| Compound | System | Functional | Remark | O 1s XPS binding energy shift vs. the mean over O atoms in the defect-free film [eV] |
|---|---|---|---|---|
| amorphous InGaZnO4 with a low mass density of 4.75 g cm⁻³ | O atom (neighbours Ga at 1.85 Å (which has 4 O), Zn at 2.00 Å (4 O), In at 2.11 Å (5 O)), quenched structure 1, no defects | r²SCAN ΔSCF | not checked against measurements; a learned potential made the glass | -0.11 |